Simulation summary

compound & space group & method & remark & magnetic moment per atom [Bohr magnetons per atom] \\
\hline
Be11PtSe12 & Fdd2 & r²SCAN & - & 0.0 \\
TlInTaWO6 & Imma & r²SCAN & the magnetic order is undecided & 0.1 \\
Al$_8$Ga$_8$ScMg$_6$LiO$_{32}$ & #1 & r²SCAN & - & 0.0 \\
Pt$_2$PbSrO$_6$ & #11 & r²SCAN & - & 0.0 \\
Sn$_4$Zn$_3$CdN$_8$ & #1 & r²SCAN+rVV10 & - & 0.0 \\
AlSc$_3$Co$_2$O$_8$ & #212 & r²SCAN+U & the magnetic order is undecided & 0.0 \\
Sn$_5$In$_2$Ni$_2$Nd$_3$ & #65 & r²SCAN & 4f moments left out & 0.0 \\
HgCu$_{15}$NdSr$_{39}$O$_{64}$ & #1 & r²SCAN+U & 4f moments left out & 0.0 \\